Computed values

DFT (r2SCAN) run on ScNi (space group No. 221), +3% biaxial strain in the (001) plane finished: lowest optical phonon frequency at Γ (imaginary shown as negative) = 187.0 cm-1
GFN1-xTB (tight binding) run on BN (space group No. 42), -3% uniaxial strain along [010] finished: lowest optical phonon frequency at Γ (imaginary shown as negative) = 633.3 cm-1
DFT (PBEsol) run on ordered Ga0.5Al0.5P (space group No. 156), at 4 GPa finished: lowest optical phonon frequency at Γ (imaginary shown as negative) = 64.34 cm-1
Stillinger-Weber (force field) run on wurtzite CdTe (space group P63mc), at 1 GPa finished: lowest optical phonon frequency at Γ (imaginary shown as negative) = 53.59 cm-1
PET-MAD-S 1.6 (machine-learned potential) run on SnAu2Ag (space group No. 216) finished: lowest optical phonon frequency at Γ (imaginary shown as negative) = 71.04 cm-1
r²SCAN+rVV10 run on B2Te3 (space group No. 167) finished: lowest optical phonon frequency at Γ (imaginary shown as negative) = 26.99 cm-1
MACE-MPA-0 (machine-learned potential) run on Bi3Hg (space group No. 221) finished: lowest optical phonon frequency at Γ (imaginary shown as negative) = -31.78 cm-1
PET-OMat-S (machine-learned potential) run on Ni4PdPt (space group No. 166) finished: lowest optical phonon frequency at Γ (imaginary shown as negative) = -84.33 cm-1
DFT (PBEsol) run on SrCuH3 (space group No. 221) finished: lowest optical phonon frequency at Γ (imaginary shown as negative) = 115.8 cm-1
MACE-MPA-0 (machine-learned potential) run on Zr2CaPbO6 (space group No. 121) finished: lowest optical phonon frequency at Γ (imaginary shown as negative) = -131.8 cm-1
DFT-LDA run on ordered Mg0.75Zn0.25O (space group No. 221), -1% biaxial strain in the (001) plane (remark: doubtful) finished: lowest optical phonon frequency at Γ (imaginary shown as negative) = 182.0 cm-1
SevenNet-0 (machine-learned potential) run on LiAgO (space group No. 123) finished: lowest optical phonon frequency at Γ (imaginary shown as negative) = 141.4 cm-1
DFT (PBE) run on ZnSn5Se6 (space group No. 146) finished: lowest optical phonon frequency at Γ (imaginary shown as negative) = -33.89 cm-1
PET-OMat-S (machine-learned potential) run on Fe2RuNi (space group P4/mmm) (remark: not the ground state) finished: lowest optical phonon frequency at Γ (imaginary shown as negative) = 97.42 cm-1
PET-OMat-S (machine-learned potential) run on AlIn2Sc2N5 (space group No. 160) finished: lowest optical phonon frequency at Γ (imaginary shown as negative) = 87.84 cm-1
GFN1-xTB (tight binding) run on ordered InP0.5As0.5 (space group No. 115), +1% uniaxial strain along [001] finished: lowest optical phonon frequency at Γ (imaginary shown as negative) = 34.29 cm-1